| Crystal | Space group | System | Functional | a-axis length [Å] | Crystal density [g/cm^3] | ⟨d_NN⟩ [Å] | Shortest Ti–neighbor distance in the first coordination shell [Å] | Maximum distance from Ti to its first-shell neighbors [Å] | ΔV/V_0 [%] |
|---|---|---|---|---|---|---|---|---|---|
| AlCuNiTi | F-43m, No. 216 | 4 GPa | r²SCAN | 5.864 | 6.494 | 2.539 | 2.539 | 2.539 | -2.276 |